Relaxed structures from a DFT study of Sb substituting for Si at the coincidence interface of Si-terminated CoSi2(111) with Ta-terminated WC-type TaN(0001)

They can include metastable forms and reference structures, such as a clean host or a free molecule. Learned potentials proposed many of the starting structures, and made any amorphous part.

A periodic cell (Co35N36SbSi69Ta48), relaxed in r2SCAN with the first 45 atoms held:
189
Lattice="9.3964 3.255 0 -7.5171 6.51 0 -0.1639 0.9145 26.5371" pbc="T T T"
Si 1.687 0.742 0.128
Si -0.131 4.011 0.103
Si 3.576 4.045 0.129
Si 7.318 3.988 0.099
Si -3.946 4.058 0.101
Si -2.024 7.272 0.135
Si 1.707 7.274 0.096
N 1.868 2.199 21.622
N -0.972 2.737 21.575
N 6.531 3.838 21.599
N 3.727 4.382 21.619
N 0.939 4.903 21.608
N -1.88 5.462 21.583
N -4.708 6.033 21.604
N 5.61 6.568 21.572
N -2.832 8.194 21.626
N 2.803 7.103 21.67
N -0.011 7.632 21.677
N 1.852 9.805 21.669
Ta 0.573 3.221 23.025
Ta 5.259 4.99 23.018
Ta -3.072 6.56 23.031
Ta -2.212 3.837 23.082
Ta 8.086 4.396 23.073
Ta 2.438 5.461 23.113
Ta -0.325 5.97 23.085
Ta -5.94 7.055 23.11
Ta 4.397 7.661 23.074
Ta -1.253 8.77 23.114
Ta 3.425 2.756 23.169
Ta 1.547 8.18 23.328
Si 5.187 3.729 25.204
Si 1.699 3.808 25.207
Si 3.328 7.011 25.234
Si -0.369 7.232 25.238
Si -4.138 7.261 25.209
Si 1.672 10.322 25.232
Si -2.219 3.852 25.54
Co -0.35 2.758 25.626
Co -2.204 6.015 25.647
Co 5.301 6.028 25.629
Co -5.937 5.936 25.697
Co 1.456 6.027 25.702
Co -0.284 9.345 25.703
Co 3.421 2.764 26.134
Si -0.179 1.857 1.565
Si -5.811 5.114 1.577
Si -2.042 5.123 1.574
Si 1.698 5.125 1.581
Si 5.458 5.133 1.567
Si -0.165 8.383 1.581
Si 3.586 1.874 1.788
Co -3.924 4.042 2.336
Co -0.176 4.029 2.338
Co 7.339 4.049 2.334
Co 1.707 7.296 2.34
Co 1.672 0.765 2.368
Co 3.584 4.08 2.373
Co -2.017 7.278 2.375
Si -2.054 2.959 3.135
Si 1.695 2.96 3.144
Si 5.473 2.969 3.139
Si -3.929 6.205 3.137
Si -0.149 6.192 3.137
Si 3.589 6.241 3.137
Si 1.679 9.459 3.142
Si -3.934 4.066 4.647
Si 7.337 4.073 4.647
Si 1.697 0.808 4.666
Si -0.176 4.059 4.651
Si 3.578 4.066 4.668
Si -2.05 7.325 4.673
Si 1.701 7.318 4.651
Co -2.059 2.987 5.431
Co 1.703 2.975 5.43
Co 5.463 2.993 5.422
Co -3.931 6.245 5.417
Co -0.173 6.232 5.423
Co 3.58 6.234 5.418
Co 1.692 9.495 5.427
Si 3.581 8.409 6.139
Si -0.182 1.901 6.186
Si 3.586 1.907 6.192
Si 1.704 5.148 6.185
Si -2.054 5.156 6.189
Si 5.46 5.164 6.2
Si -0.179 8.411 6.181
Si -2.085 3.009 7.711
Si 1.703 2.992 7.708
Si 5.464 3.044 7.69
Si -0.165 6.246 7.694
Si 3.572 6.226 7.696
Si -3.92 6.287 7.681
Si 1.692 9.521 7.71
Co 3.627 8.414 8.422
Co -0.22 1.944 8.511
Co 3.606 1.961 8.523
Co -2.058 5.184 8.498
Co 1.703 5.15 8.504
Co 5.443 5.17 8.54
Co -0.201 8.428 8.488
Si -5.819 7.34 9.104
Si 1.723 7.35 9.118
Si -2.062 7.405 9.131
Si -3.962 4.059 9.205
Si -0.135 4.082 9.233
Si 3.566 4.11 9.348
Si 7.325 4.089 9.272
Si 3.671 8.425 10.676
Si -0.252 8.465 10.738
Si 3.588 1.937 10.793
Si -0.198 1.972 10.765
Si 1.686 5.209 10.775
Si 5.431 5.218 10.81
Sb -2.054 5.262 10.918
Co -5.852 7.361 11.313
Co 1.758 7.475 11.327
Co 7.269 4.026 11.648
Co 3.521 4.199 11.81
Co -3.881 3.986 11.965
Co -0.096 4.218 11.964
Co -2.191 7.402 12.127
Si 1.73 2.881 12.236
Si 5.34 3.077 12.167
Si 3.506 6.409 12.195
Si 0.051 6.622 12.242
Si 1.764 9.589 12.218
Si -1.931 2.799 12.286
Si -4.294 6.263 12.342
Ta 5.323 4.938 14.165
Ta 3.455 2.758 14.285
Ta 8.118 4.346 14.342
Ta 2.462 5.414 14.338
Ta -5.973 7.115 14.288
Ta 1.566 8.092 14.333
Ta 0.547 3.287 14.432
Ta 4.387 7.657 14.375
Ta -1.199 8.677 14.36
Ta -2.215 3.89 14.451
Ta -0.391 5.944 14.482
Ta -3.1 6.552 14.49
N 1.874 2.21 15.803
N 6.553 3.834 15.782
N 3.748 4.37 15.751
N -4.723 6.014 15.84
N 5.599 6.547 15.817
N 2.805 7.058 15.818
N -2.811 8.186 15.848
N 1.865 9.782 15.794
N -0.982 2.73 15.862
N 0.92 4.893 15.888
N -1.912 5.463 15.946
N 0 7.617 15.863
Ta 5.302 4.915 17.228
Ta 3.433 2.749 17.252
Ta 0.611 3.279 17.291
Ta -2.22 3.822 17.302
Ta 8.123 4.366 17.264
Ta 2.491 5.454 17.269
Ta -0.324 6.001 17.322
Ta -3.158 6.554 17.313
Ta -5.973 7.087 17.261
Ta 4.357 7.627 17.273
Ta 1.553 8.169 17.28
Ta -1.266 8.721 17.276
N 1.869 2.2 18.721
N -0.962 2.736 18.728
N 6.554 3.834 18.71
N 3.74 4.374 18.71
N 0.932 4.916 18.736
N -1.895 5.461 18.745
N -4.727 6.006 18.728
N 5.608 6.542 18.714
N 2.796 7.089 18.737
N -0.009 7.638 18.748
N -2.837 8.188 18.732
N 1.86 9.795 18.73
Ta 3.427 2.753 20.185
Ta 0.612 3.287 20.168
Ta -2.213 3.834 20.168
Ta 8.119 4.368 20.175
Ta 5.299 4.919 20.151
Ta 2.491 5.466 20.188
Ta -0.32 6.007 20.195
Ta -3.15 6.556 20.176
Ta -5.974 7.091 20.187
Ta 4.359 7.641 20.178
Ta 1.548 8.177 20.233
Ta -1.269 8.719 20.191

A periodic cell (Co35N36SbSi69Ta48), relaxed in r2SCAN with the first 45 atoms held:
189
Lattice="9.3964 3.255 0 -7.5171 6.51 0 -0.1639 0.9145 26.5371" pbc="T T T"
Si 1.687 0.742 0.128
Si -0.131 4.011 0.103
Si 3.576 4.045 0.129
Si 7.318 3.988 0.099
Si -3.946 4.058 0.101
Si -2.024 7.272 0.135
Si 1.707 7.274 0.096
N 1.868 2.199 21.622
N -0.972 2.737 21.575
N 6.531 3.838 21.599
N 3.727 4.382 21.619
N 0.939 4.903 21.608
N -1.88 5.462 21.583
N -4.708 6.033 21.604
N 5.61 6.568 21.572
N -2.832 8.194 21.626
N 2.803 7.103 21.67
N -0.011 7.632 21.677
N 1.852 9.805 21.669
Ta 0.573 3.221 23.025
Ta 5.259 4.99 23.018
Ta -3.072 6.56 23.031
Ta -2.212 3.837 23.082
Ta 8.086 4.396 23.073
Ta 2.438 5.461 23.113
Ta -0.325 5.97 23.085
Ta -5.94 7.055 23.11
Ta 4.397 7.661 23.074
Ta -1.253 8.77 23.114
Ta 3.425 2.756 23.169
Ta 1.547 8.18 23.328
Si 5.187 3.729 25.204
Si 1.699 3.808 25.207
Si 3.328 7.011 25.234
Si -0.369 7.232 25.238
Si -4.138 7.261 25.209
Si 1.672 10.322 25.232
Si -2.219 3.852 25.54
Co -0.35 2.758 25.626
Co -2.204 6.015 25.647
Co 5.301 6.028 25.629
Co -5.937 5.936 25.697
Co 1.456 6.027 25.702
Co -0.284 9.345 25.703
Co 3.421 2.764 26.134
Si -0.173 1.787 1.565
Si -2.033 5.055 1.572
Si 1.706 5.05 1.581
Si 5.468 5.061 1.569
Si -0.157 8.311 1.583
Si 3.592 8.301 1.579
Si 3.593 1.773 1.788
Co -0.164 3.946 2.335
Co -3.917 3.962 2.333
Co 7.347 3.963 2.334
Co 1.716 7.207 2.341
Co 1.675 0.68 2.372
Co 3.597 3.987 2.368
Co -2.006 7.194 2.381
Si -2.044 2.865 3.124
Si 1.709 2.862 3.143
Si 5.485 2.868 3.146
Si -3.921 6.107 3.145
Si -0.139 6.096 3.141
Si 3.603 6.143 3.129
Si 1.688 9.358 3.139
Si -3.914 3.891 4.64
Si -0.157 3.877 4.644
Si 7.36 3.883 4.646
Si 3.612 3.877 4.672
Si -5.801 7.131 4.667
Si -2.03 7.127 4.679
Si 1.726 7.13 4.654
Co -2.046 2.796 5.41
Co 1.73 2.785 5.427
Co 5.495 2.785 5.434
Co -3.921 6.048 5.431
Co -0.148 6.031 5.426
Co 3.616 6.044 5.414
Co 1.718 9.288 5.423
Si -0.161 1.702 6.136
Si 3.611 1.7 6.191
Si 1.737 4.949 6.178
Si 5.491 4.946 6.198
Si -2.038 4.951 6.182
Si -0.153 8.194 6.196
Si 3.607 8.198 6.191
Si -2.056 2.741 7.694
Si 1.742 2.721 7.707
Si 5.508 2.737 7.708
Si -3.919 5.98 7.707
Si -0.159 5.964 7.697
Si 3.645 5.956 7.688
Si 1.746 9.198 7.688
Co -0.19 1.594 8.421
Co 3.653 1.651 8.51
Co -2.053 4.891 8.504
Co 1.752 4.899 8.484
Co 5.487 4.892 8.537
Co -0.138 8.124 8.502
Co 3.635 8.094 8.528
Si -0.152 3.775 9.104
Si 1.79 7.013 9.136
Si -5.787 7.064 9.101
Si 7.345 3.816 9.211
Si -2.063 7.009 9.223
Si -3.881 3.781 9.348
Si 3.617 3.792 9.286
Si -0.208 1.471 10.679
Si 1.794 4.868 10.733
Si -1.999 4.819 10.778
Si 5.527 4.824 10.809
Si 3.613 8.041 10.8
Si -3.88 8.065 10.765
Sb -0.096 8.012 10.92
Co -0.066 3.609 11.301
Co -5.78 6.987 11.311
Co 3.568 3.808 11.685
Co -3.787 3.703 11.81
Co 7.235 3.722 11.94
Co -1.983 6.839 11.984
Co 1.837 7.038 12.104
Si 1.739 2.528 12.211
Si -1.841 2.619 12.198
Si 0.042 5.509 12.228
Si -4.063 5.916 12.242
Si 3.725 5.95 12.175
Si 5.249 2.637 12.272
Si 1.881 9.421 12.344
Ta 5.316 4.942 14.158
Ta 3.411 2.821 14.335
Ta 0.522 3.374 14.325
Ta 2.422 5.468 14.345
Ta -5.94 7.14 14.285
Ta 4.364 7.664 14.285
Ta -2.245 3.93 14.359
Ta 8.134 4.398 14.371
Ta -3.115 6.645 14.446
Ta -1.219 8.738 14.447
Ta -0.358 6.133 14.488
Ta 1.534 8.181 14.484
N 1.846 2.256 15.787
N -0.989 2.799 15.816
N 6.567 3.892 15.815
N 3.741 4.421 15.775
N -4.723 6.036 15.807
N 5.605 6.584 15.756
N 2.795 7.103 15.844
N 1.87 9.843 15.837
N 0.904 4.954 15.856
N -1.917 5.516 15.899
N -0.006 7.687 15.949
N -2.837 8.245 15.867
Ta 5.301 4.956 17.227
Ta 3.419 2.788 17.263
Ta 0.601 3.322 17.261
Ta -2.222 3.867 17.265
Ta 8.123 4.416 17.271
Ta 2.488 5.49 17.271
Ta -0.336 6.036 17.324
Ta -3.163 6.586 17.296
Ta -5.973 7.125 17.259
Ta 4.359 7.661 17.251
Ta 1.556 8.21 17.326
Ta -1.277 8.762 17.31
N 1.86 2.228 18.716
N -0.965 2.771 18.715
N 6.552 3.868 18.717
N 3.736 4.403 18.712
N 0.925 4.939 18.729
N -1.901 5.483 18.735
N -4.727 6.028 18.718
N 5.609 6.572 18.702
N 2.802 7.113 18.742
N -2.844 8.21 18.738
N 1.861 9.828 18.743
N -0.015 7.66 18.766
Ta 3.423 2.767 20.187
Ta 0.609 3.302 20.162
Ta -2.215 3.848 20.158
Ta 8.117 4.385 20.176
Ta 5.297 4.936 20.151
Ta 2.489 5.479 20.189
Ta -0.323 6.018 20.196
Ta -3.152 6.567 20.172
Ta -5.974 7.105 20.186
Ta 4.361 7.655 20.173
Ta 1.548 8.19 20.244
Ta -1.273 8.732 20.199

A periodic cell (Co35N36SbSi69Ta48), relaxed in r2SCAN with the first 45 atoms held:
189
Lattice="9.3964 3.255 0 -7.5171 6.51 0 -0.1639 0.9145 26.5371" pbc="T T T"
Si 1.687 0.742 0.128
Si -0.131 4.011 0.103
Si 3.576 4.045 0.129
Si 7.318 3.988 0.099
Si -3.946 4.058 0.101
Si -2.024 7.272 0.135
Si 1.707 7.274 0.096
N 1.868 2.199 21.622
N -0.972 2.737 21.575
N 6.531 3.838 21.599
N 3.727 4.382 21.619
N 0.939 4.903 21.608
N -1.88 5.462 21.583
N -4.708 6.033 21.604
N 5.61 6.568 21.572
N -2.832 8.194 21.626
N 2.803 7.103 21.67
N -0.011 7.632 21.677
N 1.852 9.805 21.669
Ta 0.573 3.221 23.025
Ta 5.259 4.99 23.018
Ta -3.072 6.56 23.031
Ta -2.212 3.837 23.082
Ta 8.086 4.396 23.073
Ta 2.438 5.461 23.113
Ta -0.325 5.97 23.085
Ta -5.94 7.055 23.11
Ta 4.397 7.661 23.074
Ta -1.253 8.77 23.114
Ta 3.425 2.756 23.169
Ta 1.547 8.18 23.328
Si 5.187 3.729 25.204
Si 1.699 3.808 25.207
Si 3.328 7.011 25.234
Si -0.369 7.232 25.238
Si -4.138 7.261 25.209
Si 1.672 10.322 25.232
Si -2.219 3.852 25.54
Co -0.35 2.758 25.626
Co -2.204 6.015 25.647
Co 5.301 6.028 25.629
Co -5.937 5.936 25.697
Co 1.456 6.027 25.702
Co -0.284 9.345 25.703
Co 3.421 2.764 26.134
Si -0.178 1.843 1.566
Si -5.811 5.1 1.577
Si -2.041 5.109 1.573
Si 1.698 5.109 1.581
Si 5.459 5.118 1.567
Si -0.165 8.37 1.582
Si 3.587 1.852 1.786
Co -3.924 4.025 2.335
Co -0.176 4.013 2.339
Co 7.339 4.033 2.335
Co 1.706 7.277 2.34
Co 1.672 0.746 2.369
Co 3.586 4.061 2.371
Co -2.015 7.261 2.378
Si -2.054 2.941 3.137
Si 1.697 2.938 3.138
Si 5.475 2.948 3.139
Si -3.928 6.184 3.139
Si -0.149 6.172 3.142
Si 3.59 6.22 3.131
Si 1.679 9.438 3.138
Si -3.931 4.029 4.647
Si 7.34 4.038 4.649
Si 1.701 0.765 4.665
Si -0.175 4.022 4.653
Si 3.584 4.026 4.668
Si -2.046 7.286 4.676
Si 1.698 7.279 4.653
Co 1.707 2.933 5.418
Co -2.059 2.954 5.434
Co 5.47 2.952 5.422
Co -3.924 6.201 5.42
Co -0.175 6.189 5.432
Co 3.583 6.195 5.409
Co 1.692 9.451 5.42
Si 3.584 8.367 6.136
Si -0.181 1.86 6.169
Si 3.593 1.862 6.185
Si -2.052 5.115 6.215
Si 1.707 5.105 6.176
Si 5.463 5.12 6.199
Si -0.178 8.365 6.186
Si 1.705 2.936 7.696
Si -2.086 2.967 7.721
Si 5.477 2.977 7.698
Si -3.897 6.226 7.694
Si -0.18 6.186 7.716
Si 3.577 6.169 7.691
Si 1.69 9.451 7.704
Co 3.636 8.345 8.412
Co -0.218 1.884 8.479
Co 3.628 1.897 8.501
Co 1.704 5.081 8.477
Co 5.442 5.125 8.526
Co -0.203 8.361 8.493
Co -2.06 5.127 8.555
Si -5.808 7.28 9.051
Si 1.728 7.278 9.122
Si -3.895 4.017 9.299
Si 3.573 4.044 9.307
Si 7.315 4.026 9.267
Si -0.184 4.069 9.286
Si -2.073 7.276 9.299
Si 3.712 8.326 10.643
Si -0.176 1.998 10.686
Si 1.701 5.078 10.735
Si -0.296 8.347 10.719
Si 3.601 1.881 10.752
Si -2.061 5.133 10.826
Si 5.411 5.141 10.789
Co -5.789 7.337 11.242
Co 1.775 7.265 11.338
Co 7.147 3.961 11.643
Co -3.83 3.984 11.842
Co -0.192 4.109 11.762
Co 3.521 4.116 11.802
Co -2.118 7.225 11.91
Si -0.034 6.357 12.059
Si -1.959 2.77 12.221
Si 1.713 2.835 12.222
Si 5.288 2.939 12.177
Si 3.598 6.314 12.17
Sb 1.752 9.518 12.224
Si -4.195 6.202 12.252
Ta 5.322 4.936 14.142
Ta 3.442 2.789 14.302
Ta 2.466 5.447 14.329
Ta -5.936 7.132 14.3
Ta 0.538 3.309 14.409
Ta -2.215 3.898 14.417
Ta 8.098 4.383 14.386
Ta -0.38 5.978 14.437
Ta 4.396 7.663 14.351
Ta 1.558 8.075 14.44
Ta -1.211 8.685 14.369
Ta -3.092 6.577 14.453
N 1.869 2.225 15.801
N 6.549 3.841 15.792
N 3.745 4.383 15.757
N -4.714 6.023 15.827
N 5.605 6.558 15.797
N 2.818 7.064 15.843
N -2.816 8.199 15.848
N 1.866 9.793 15.818
N -0.984 2.745 15.858
N 0.919 4.909 15.873
N -1.909 5.474 15.918
N -0.007 7.623 15.886
Ta 5.302 4.925 17.227
Ta 3.432 2.757 17.255
Ta 0.609 3.289 17.283
Ta -2.219 3.833 17.289
Ta 8.124 4.376 17.273
Ta 2.492 5.461 17.27
Ta -0.327 6.006 17.314
Ta -3.156 6.561 17.3
Ta -5.971 7.095 17.263
Ta 4.362 7.635 17.269
Ta 1.554 8.177 17.303
Ta -1.269 8.727 17.283
N 1.868 2.207 18.721
N -0.962 2.744 18.726
N 6.553 3.841 18.712
N 3.74 4.38 18.71
N 0.93 4.921 18.732
N -1.895 5.466 18.738
N -4.724 6.011 18.724
N 5.61 6.549 18.71
N 2.8 7.093 18.741
N -2.837 8.191 18.731
N 1.862 9.802 18.738
N -0.012 7.641 18.753
Ta 3.427 2.756 20.185
Ta 0.612 3.29 20.167
Ta -2.213 3.837 20.164
Ta 8.118 4.372 20.177
Ta 5.299 4.923 20.151
Ta 2.491 5.468 20.189
Ta -0.321 6.009 20.194
Ta -3.15 6.558 20.172
Ta -5.973 7.094 20.187
Ta 4.361 7.645 20.177
Ta 1.549 8.179 20.238
Ta -1.27 8.721 20.192

A periodic cell (Co35N36SbSi69Ta48), relaxed in r2SCAN with the first 45 atoms held:
189
Lattice="9.3964 3.255 0 -7.5171 6.51 0 -0.1639 0.9145 26.5371" pbc="T T T"
Si 1.687 0.742 0.128
Si -0.131 4.011 0.103
Si 3.576 4.045 0.129
Si 7.318 3.988 0.099
Si -3.946 4.058 0.101
Si -2.024 7.272 0.135
Si 1.707 7.274 0.096
N 1.868 2.199 21.622
N -0.972 2.737 21.575
N 6.531 3.838 21.599
N 3.727 4.382 21.619
N 0.939 4.903 21.608
N -1.88 5.462 21.583
N -4.708 6.033 21.604
N 5.61 6.568 21.572
N -2.832 8.194 21.626
N 2.803 7.103 21.67
N -0.011 7.632 21.677
N 1.852 9.805 21.669
Ta 0.573 3.221 23.025
Ta 5.259 4.99 23.018
Ta -3.072 6.56 23.031
Ta -2.212 3.837 23.082
Ta 8.086 4.396 23.073
Ta 2.438 5.461 23.113
Ta -0.325 5.97 23.085
Ta -5.94 7.055 23.11
Ta 4.397 7.661 23.074
Ta -1.253 8.77 23.114
Ta 3.425 2.756 23.169
Ta 1.547 8.18 23.328
Si 5.187 3.729 25.204
Si 1.699 3.808 25.207
Si 3.328 7.011 25.234
Si -0.369 7.232 25.238
Si -4.138 7.261 25.209
Si 1.672 10.322 25.232
Si -2.219 3.852 25.54
Co -0.35 2.758 25.626
Co -2.204 6.015 25.647
Co 5.301 6.028 25.629
Co -5.937 5.936 25.697
Co 1.456 6.027 25.702
Co -0.284 9.345 25.703
Co 3.421 2.764 26.134
Si -0.232 1.82 1.565
Si -2.098 5.088 1.575
Si 1.647 5.086 1.584
Si 5.407 5.095 1.57
Si -0.219 8.344 1.585
Si 3.532 8.332 1.579
Si 3.508 1.821 1.788
Co -3.99 3.997 2.339
Co -0.24 3.988 2.335
Co 7.277 4.002 2.334
Co 1.644 7.247 2.344
Co 1.6 0.715 2.374
Co 3.523 4.032 2.372
Co -2.088 7.233 2.375
Si -2.128 2.905 3.127
Si 1.619 2.907 3.136
Si 5.399 2.913 3.136
Si -4.01 6.149 3.147
Si -0.226 6.142 3.136
Si 3.514 6.186 3.142
Si 1.603 9.401 3.148
Si -0.323 3.965 4.648
Si 7.209 3.97 4.644
Si -4.075 3.966 4.653
Si 3.443 3.969 4.671
Si -5.963 7.216 4.669
Si -2.195 7.221 4.674
Si 1.563 7.222 4.659
Co -2.211 2.876 5.419
Co 1.546 2.877 5.414
Co 5.33 2.885 5.418
Co -4.09 6.131 5.432
Co -0.326 6.129 5.423
Co 3.434 6.134 5.434
Co 1.55 9.385 5.434
Si 3.433 1.796 6.145
Si -0.344 1.788 6.185
Si -2.217 5.041 6.184
Si 1.544 5.044 6.184
Si 5.301 5.042 6.2
Si -0.331 8.296 6.191
Si 3.423 8.297 6.193
Si -2.312 2.844 7.693
Si 1.456 2.854 7.679
Si 5.277 2.865 7.696
Si -4.153 6.104 7.716
Si -0.398 6.124 7.699
Si 3.376 6.087 7.711
Si 1.49 9.367 7.713
Co 3.352 1.815 8.426
Co -0.453 1.767 8.521
Co -2.279 5.005 8.502
Co 1.47 5.016 8.483
Co 5.246 5.015 8.541
Co 3.357 8.229 8.517
Co -0.389 8.282 8.509
Si -0.466 3.9 9.122
Si -6.032 7.191 9.097
Si 3.389 3.927 9.202
Si -2.309 7.206 9.161
Si 1.457 7.226 9.234
Si -4.165 3.923 9.288
Si 7.092 3.908 9.339
Si 3.257 1.829 10.682
Si -0.473 1.757 10.793
Si -2.338 4.947 10.754
Si 5.165 4.966 10.811
Si -0.466 8.237 10.768
Si 3.283 8.213 10.773
Sb 1.346 4.958 10.894
Co -6.103 7.14 11.303
Co -2.471 7.188 11.393
Co 5.269 7.144 11.701
Co 6.995 3.805 11.795
Co 3.338 4.014 11.939
Co 1.284 7.175 11.932
Co -0.471 3.796 12.096
Si -2.346 2.672 12.169
Si 5.068 2.746 12.176
Si -4.348 6.112 12.214
Si -0.84 6.115 12.195
Si 1.526 9.432 12.247
Si 1.562 2.541 12.338
Si 3.404 6.261 12.282
Ta 5.337 4.952 14.143
Ta 8.145 4.41 14.297
Ta -5.941 7.109 14.275
Ta 4.443 7.678 14.341
Ta -1.179 8.727 14.34
Ta 3.452 2.784 14.358
Ta -2.167 3.942 14.361
Ta 2.49 5.455 14.433
Ta -3.035 6.621 14.351
Ta 1.619 8.148 14.43
Ta 0.613 3.349 14.487
Ta -0.207 6 14.482
N 1.898 2.219 15.83
N -0.945 2.78 15.849
N 6.595 3.862 15.752
N 3.784 4.382 15.805
N -4.667 6.042 15.792
N 5.654 6.567 15.772
N -2.777 8.216 15.822
N 1.89 9.83 15.804
N 0.97 4.923 15.941
N -1.853 5.502 15.868
N 2.86 7.098 15.859
N 0.043 7.662 15.894
Ta 5.338 4.936 17.223
Ta 3.465 2.763 17.269
Ta 0.637 3.298 17.309
Ta -2.188 3.852 17.267
Ta 8.151 4.396 17.253
Ta 2.531 5.479 17.305
Ta -0.297 6.029 17.323
Ta -3.119 6.573 17.268
Ta -5.939 7.106 17.257
Ta 4.4 7.653 17.261
Ta 1.586 8.198 17.306
Ta -1.236 8.741 17.27
N 1.89 2.21 18.729
N -0.947 2.753 18.722
N 6.577 3.851 18.705
N 3.767 4.387 18.719
N 0.949 4.933 18.748
N -1.877 5.477 18.727
N -4.697 6.022 18.713
N 5.636 6.56 18.703
N 2.824 7.109 18.748
N -2.812 8.195 18.725
N 1.881 9.817 18.733
N 0.008 7.655 18.753
Ta 5.314 4.929 20.15
Ta 3.44 2.759 20.188
Ta 0.622 3.295 20.173
Ta -2.202 3.843 20.158
Ta 8.129 4.377 20.172
Ta 2.503 5.475 20.198
Ta -0.311 6.015 20.196
Ta -3.138 6.563 20.165
Ta -5.961 7.098 20.185
Ta 4.375 7.651 20.174
Ta 1.56 8.186 20.238
Ta -1.259 8.727 20.189

A periodic cell (Co35N36SbSi69Ta48), relaxed in r2SCAN with the first 45 atoms held:
189
Lattice="9.3964 3.255 0 -7.5171 6.51 0 -0.1639 0.9145 26.5371" pbc="T T T"
Si 1.687 0.742 0.128
Si -0.131 4.011 0.103
Si 3.576 4.045 0.129
Si 7.318 3.988 0.099
Si -3.946 4.058 0.101
Si -2.024 7.272 0.135
Si 1.707 7.274 0.096
N 1.868 2.199 21.622
N -0.972 2.737 21.575
N 6.531 3.838 21.599
N 3.727 4.382 21.619
N 0.939 4.903 21.608
N -1.88 5.462 21.583
N -4.708 6.033 21.604
N 5.61 6.568 21.572
N -2.832 8.194 21.626
N 2.803 7.103 21.67
N -0.011 7.632 21.677
N 1.852 9.805 21.669
Ta 0.573 3.221 23.025
Ta 5.259 4.99 23.018
Ta -3.072 6.56 23.031
Ta -2.212 3.837 23.082
Ta 8.086 4.396 23.073
Ta 2.438 5.461 23.113
Ta -0.325 5.97 23.085
Ta -5.94 7.055 23.11
Ta 4.397 7.661 23.074
Ta -1.253 8.77 23.114
Ta 3.425 2.756 23.169
Ta 1.547 8.18 23.328
Si 5.187 3.729 25.204
Si 1.699 3.808 25.207
Si 3.328 7.011 25.234
Si -0.369 7.232 25.238
Si -4.138 7.261 25.209
Si 1.672 10.322 25.232
Si -2.219 3.852 25.54
Co -0.35 2.758 25.626
Co -2.204 6.015 25.647
Co 5.301 6.028 25.629
Co -5.937 5.936 25.697
Co 1.456 6.027 25.702
Co -0.284 9.345 25.703
Co 3.421 2.764 26.134
Si -0.178 1.828 1.565
Si -5.811 5.085 1.577
Si -2.04 5.095 1.572
Si 1.7 5.093 1.58
Si 5.46 5.102 1.567
Si -0.163 8.354 1.581
Si 3.587 1.832 1.786
Co -3.924 4.006 2.333
Co -0.174 3.995 2.339
Co 7.34 4.014 2.334
Co 1.708 7.257 2.341
Co 1.671 0.729 2.369
Co 3.587 4.041 2.372
Co -2.013 7.243 2.377
Si -2.053 2.92 3.131
Si 1.698 2.917 3.139
Si 5.476 2.926 3.14
Si -3.928 6.163 3.132
Si -0.147 6.152 3.142
Si 3.593 6.198 3.132
Si 1.68 9.415 3.139
Si -3.928 3.99 4.644
Si 7.343 3.996 4.647
Si -0.172 3.986 4.652
Si 3.588 3.984 4.671
Si -5.819 7.237 4.665
Si -2.043 7.245 4.675
Si 1.705 7.237 4.654
Co -2.056 2.91 5.423
Co 1.707 2.893 5.421
Co 5.477 2.907 5.425
Co -3.927 6.161 5.408
Co -0.17 6.151 5.432
Co 3.592 6.151 5.414
Co 1.693 9.405 5.42
Si 3.587 8.322 6.141
Si -0.181 1.815 6.164
Si 3.593 1.817 6.178
Si -2.05 5.071 6.194
Si 1.711 5.064 6.174
Si 5.471 5.072 6.202
Si -0.174 8.318 6.202
Si -2.076 2.913 7.711
Si 1.7 2.881 7.706
Si 5.484 2.909 7.699
Si -0.173 6.129 7.72
Si 3.594 6.102 7.7
Si -3.908 6.159 7.682
Si 1.7 9.372 7.699
Co 3.635 8.267 8.421
Co -0.223 1.797 8.467
Co 3.631 1.827 8.486
Co 1.711 5.037 8.472
Co -2.069 5.069 8.516
Co 5.47 5.056 8.533
Co -0.186 8.3 8.521
Si -5.81 7.208 9.041
Si 1.734 7.232 9.187
Si 7.309 3.936 9.276
Si -3.904 3.955 9.306
Si -0.19 3.976 9.265
Si 3.588 3.982 9.298
Si -2.031 7.211 9.281
Si -0.298 1.722 10.682
Si 3.658 1.694 10.694
Si 1.718 5.126 10.694
Si 3.655 8.259 10.67
Si -2.096 5.09 10.769
Si 5.488 5.062 10.798
Si -0.195 8.305 10.775
Co -5.837 7.15 11.228
Co 1.781 7.287 11.479
Co -0.273 4.077 11.599
Co 3.6 4.125 11.726
Co 7.247 3.845 11.783
Co -3.807 3.908 11.829
Co -2.101 7.151 11.881
Si -0.027 6.263 12.049
Si -1.944 2.713 12.227
Sb 1.698 2.768 12.223
Si 5.293 2.866 12.173
Si 3.629 6.276 12.177
Si 1.807 9.481 12.231
Si -4.177 6.11 12.251
Ta 5.326 4.942 14.136
Ta 8.129 4.362 14.342
Ta 2.458 5.466 14.336
Ta -5.949 7.112 14.277
Ta 4.398 7.664 14.342
Ta 3.479 2.807 14.364
Ta -2.22 3.897 14.41
Ta -0.378 5.999 14.448
Ta 1.553 8.115 14.37
Ta -1.21 8.691 14.372
Ta 0.514 3.337 14.481
Ta -3.099 6.598 14.45
N 1.865 2.229 15.817
N 6.563 3.854 15.777
N 3.745 4.404 15.779
N -4.716 6.028 15.821
N 5.606 6.565 15.793
N 2.806 7.085 15.826
N 1.87 9.797 15.797
N -0.992 2.753 15.868
N 0.92 4.931 15.891
N -1.915 5.486 15.916
N -0.006 7.635 15.88
N -2.819 8.211 15.861
Ta 5.305 4.933 17.226
Ta 3.43 2.766 17.27
Ta 0.608 3.298 17.299
Ta -2.221 3.842 17.288
Ta 8.124 4.382 17.265
Ta 2.492 5.474 17.274
Ta -0.33 6.017 17.317
Ta -3.158 6.568 17.3
Ta -5.971 7.101 17.259
Ta 4.359 7.643 17.262
Ta 1.553 8.185 17.288
Ta -1.267 8.736 17.282
N 1.867 2.21 18.726
N -0.965 2.749 18.727
N 6.555 3.847 18.71
N 3.741 4.388 18.714
N 0.929 4.93 18.738
N -1.897 5.471 18.738
N -4.726 6.016 18.722
N 5.609 6.554 18.709
N 2.799 7.101 18.738
N -2.836 8.196 18.735
N 1.861 9.807 18.733
N -0.011 7.648 18.75
Ta 3.427 2.759 20.189
Ta 0.611 3.294 20.17
Ta -2.214 3.84 20.164
Ta 8.119 4.374 20.175
Ta 5.3 4.926 20.151
Ta 2.491 5.473 20.19
Ta -0.321 6.013 20.194
Ta -3.151 6.561 20.173
Ta -5.974 7.096 20.186
Ta 4.36 7.647 20.175
Ta 1.548 8.182 20.235
Ta -1.27 8.724 20.192
